Computed values

| formula | space group | theory | average volume per atom [Å^3/atom] |
|---|---|---|---|
| Cu2Si2As3P | No. 5 | DFT-r2SCAN | 20 |
| Cu15O8 | No. 166 | DFT-r2SCAN | 13 |
| LiAl3SiAs2 | P3m1 | DFT-r2SCAN | 21 |
| Cu3Ga3Al | P-3m1 | DFT-r2SCAN | 15 |